According to r²SCAN+rVV10, melt-quenched amorphous silicon aluminum strontium oxide (Al/(Si+Al+Sr) = 0.33, Sr/(Si+Al+Sr) = 0.09) (remark: a learned potential made the glass; this method failed its lab check; its conductivities tend to be low) has a κAF at 300 K of 0.922 W/(m K) and a thermal diffusivity coefficient at 300 K of 0.483 mm²/s. At the r²SCAN+rVV10 level, amorphous Ti83Zr17 oxide (remark: a learned potential made the glass; this method failed its lab check; its conductivities tend to be low) shows a κAF at 300 K of 1.22 W/(m K) and a thermal diffusivity coefficient at 300 K of 0.452 mm²/s. At the r²SCAN+rVV10 level, melt-quenched amorphous Te-S-Sb-Ge (20 at.% S, 15 at.% Sb and 9 at.% Ge, balance Te) (remark: a learned potential made the glass; this method failed its lab check; its conductivities tend to be low) shows a κAF at 300 K of 0.133 W/(m K) and a thermal diffusivity coefficient at 300 K of 0.111 mm²/s. According to r²SCAN+rVV10, amorphous Zr50Ti33W17 oxide (remark: a learned potential made the glass; this method failed its lab check; its conductivities tend to be low) has a κAF at 300 K of 0.940 W/(m K) and a thermal diffusivity coefficient at 300 K of 0.385 mm²/s.